| formula | space group | method | result |
|---|---|---|---|
| C7H16N2O4 | P21 | r2SCAN+rVV10 | n-type DOS effective mass 4.4 m_0; conduction band effective density of states Nc at 300 K 2.3e+20 per cm³; gap to the next-higher conduction band 0.32 eV; hole mass 4.4 m_0; DOS effective mass m*_DOS (holes) 9.1 m_0; effective density of states at the valence band edge at 300 K 6.8e+20 per cm³ |
| YRuAl | Pnma, no. 62 | r²SCAN | lightness in the CIE L*a*b* color space 82; a* 0.00; b* value -4; C* (CIELAB color) 4 |